DFT results

SrRhRuO6 (space group P312), at 300 K; DFT (r2SCAN); wavenumber below which vibrational modes carry 50% of the heat current 68 cm⁻¹; wavenumber below which vibrational modes carry 90% of the heat current 204 cm⁻¹
SrPt(BO3)2 (space group R-3), at 300 K; DFT (r2SCAN); wavenumber below which vibrational modes carry 50% of the heat current 68 cm⁻¹; wavenumber below which vibrational modes carry 90% of the heat current 149 cm⁻¹
MnCrGeO6 (space group P42nm), at 300 K; r2SCAN+U; wavenumber below which vibrational modes carry 50% of the heat current 114 cm⁻¹; wavenumber below which vibrational modes carry 90% of the heat current 263 cm⁻¹
SrTeO4 (space group Pbcn), at 300 K; DFT (r2SCAN); wavenumber below which vibrational modes carry 50% of the heat current 48 cm⁻¹; wavenumber below which vibrational modes carry 90% of the heat current 191 cm⁻¹
ordered W0.25Mo0.75SeS (space group P3m1, trigonal), temp. 600 K; r2SCAN+rVV10; wavenumber below which vibrational modes carry 50% of the heat current 90 cm⁻¹; wavenumber below which vibrational modes carry 90% of the heat current 156 cm⁻¹
In2AlAsSe3 (space group Cm, monoclinic), temp. 600 K; r2SCAN+rVV10; wavenumber below which vibrational modes carry 50% of the heat current 36 cm⁻¹; wavenumber below which vibrational modes carry 90% of the heat current 87 cm⁻¹
BiCuO3 (space group Pnma, orthorhombic), temp. 300 K; DFT (r2SCAN); wavenumber below which vibrational modes carry 50% of the heat current 43 cm⁻¹; wavenumber below which vibrational modes carry 90% of the heat current 234 cm⁻¹
AgSnO(AsO4) (space group C2/c), at 300 K; DFT (r2SCAN); wavenumber below which vibrational modes carry 50% of the heat current 60 cm⁻¹; wavenumber below which vibrational modes carry 90% of the heat current 251 cm⁻¹
BaGd2ZnO5 (space group Pnma), at 300 K; DFT (r2SCAN); wavenumber below which vibrational modes carry 50% of the heat current 48 cm⁻¹; wavenumber below which vibrational modes carry 90% of the heat current 162 cm⁻¹
elpasolite K2NaAlF6, temp. 300 K; DFT (r2SCAN); wavenumber below which vibrational modes carry 50% of the heat current 62 cm⁻¹; wavenumber below which vibrational modes carry 90% of the heat current 217 cm⁻¹
CuMg2O3 (space group C2/m, monoclinic), temp. 600 K; DFT (r2SCAN); wavenumber below which vibrational modes carry 50% of the heat current 95 cm⁻¹; wavenumber below which vibrational modes carry 90% of the heat current 372 cm⁻¹
BaSc2S4 (space group Pnma, orthorhombic), temp. 600 K; DFT (r2SCAN); wavenumber below which vibrational modes carry 50% of the heat current 53 cm⁻¹; wavenumber below which vibrational modes carry 90% of the heat current 178 cm⁻¹
CeBiOS2 (space group P4/nmm, tetragonal), temp. 300 K; r2SCAN+rVV10; wavenumber below which vibrational modes carry 50% of the heat current 88 cm⁻¹; wavenumber below which vibrational modes carry 90% of the heat current 332 cm⁻¹
Ca3Ta2O8 (space group I41/a, tetragonal), temp. 600 K; DFT (r2SCAN); wavenumber below which vibrational modes carry 50% of the heat current 46 cm⁻¹; wavenumber below which vibrational modes carry 90% of the heat current 285 cm⁻¹
LuBiO3 (space group R3c, rhombohedral), temp. 300 K; DFT (r2SCAN); wavenumber below which vibrational modes carry 50% of the heat current 40 cm⁻¹; wavenumber below which vibrational modes carry 90% of the heat current 137 cm⁻¹
ordered Mg0.5Cd0.5Te (space group I-42d, tetragonal), temp. 300 K; r2SCAN+rVV10; wavenumber below which vibrational modes carry 50% of the heat current 23 cm⁻¹; wavenumber below which vibrational modes carry 90% of the heat current 57 cm⁻¹